Simulation summary

## Zn3GeN [Pm-3m]
WC results
formation energy: 0.26 eV/atom

## Sr3Al2MoO9 [P-3m1]
r2SCAN+D3(BJ)-ATM results
formation energy: -3.11 eV/atom

## Zr6Ti4AgPd [I4/mmm]
r2SCAN+rVV10 results
formation energy: -0.09 eV/atom

## SnVGe2 [Pmc21]
HSE06 results
formation energy: 0.31 eV/atom

## SrCaIr4Ge4 [Cmmm]
PBEsol results
formation energy: -0.66 eV/atom

## La2Mn2O3S2 [I4/mmm]
HSE06 results
formation energy: -2.53 eV/atom

## ZrAuAl [F-43m]
r²SCAN results
formation energy: -0.67 eV/atom

## VFe4AlSi2 [R-3m]
PBEsol results
formation energy: -0.63 eV/atom

## Y6SnSiC2 [Fm-3m]
PBEsol results
formation energy: -0.63 eV/atom

## LiC2O2 [C2/m]
MACE-MPA-0 (machine-learned potential) results
formation energy: -1.24 eV/atom

## Zr3S3SeTe2 [Cm]
HSE06+D3(BJ) results
remark: doubtful: it includes the strain energy of another functional's geometry
formation energy: -1.35 eV/atom

## BaPdAgZn [R3m]
PBEsol results
formation energy: -0.38 eV/atom

## Zr3CN [R32]
LDA results
remark: doubtful: it includes the strain energy of another functional's geometry
formation energy: -1.33 eV/atom

## RaCd2As2 [P-3m1]
HSE06 results
formation energy: -0.71 eV/atom

## Ca8CoPt [Fm-3m]
HSE06 results
formation energy: -0.07 eV/atom

## AgYSn2 [P4/mmm]
SCAN results
formation energy: -0.50 eV/atom

## Fr2CuAgTiS4 [C222]
r²SCAN results
formation energy: -1.21 eV/atom

## Hf2Ti2Ru [R-3m]
MACE-MPA-0 (machine-learned potential) results
formation energy: -0.34 eV/atom

## Sc3Ir2Ga [P4/mmm]
LDA results
formation energy: -0.94 eV/atom

## RuCuGa2 [P4/mmm]
PET-OMAD-S (machine-learned potential) results
formation energy: -0.22 eV/atom

## Sr2NiAl [R3m]
r²SCAN results
formation energy: -0.17 eV/atom

## Sr2Ni2In3Sn3 [C2]
HSE06 results
formation energy: -0.42 eV/atom

## SiGe2 [Imm2]
HSE06 results
formation energy: 0.01 eV/atom

## Ni2B [C2/m]
r²SCAN results
formation energy: -0.27 eV/atom
experiment: Ni2B (tetragonal, I4/mcm): formation enthalpy -63.8 kJ/mol (298 K)